Simulation summary

* clean TiN(100) vs. amorphous Si3N4 (4.3 NH2/nm², 4.3 NH/nm²), initial uptake of (2,4-dimethylpentadienyl)(ethylcyclopentadienyl)ruthenium after the inhibitor butanethiol (100 Pa; a full layer wherever it stays), 10 Pa precursor partial pressure: transition-state theory on optB88-vdW//r2SCAN+rVV10 (no better than guessing on published processes) (remark: r2SCAN+rVV10 missed its lab check on sticking probabilities; first steps on ideal surfaces, not a film's selectivity; one patch of a glass that a learned potential made; the limits are for a further step that takes 1 s or no time; the slab has a lower form; this approach missed its lab check on selectivity; uptake on Si3N4 may be too low; uptake on TiN(100) is rough) lower end of the estimated range of log10 of the TiN(100) versus Si3N4 uptake-rate ratio at 150 °C -84.1, upper limit of log10 of the uptake rate on TiN(100) over that on Si3N4 at 150 °C -76.1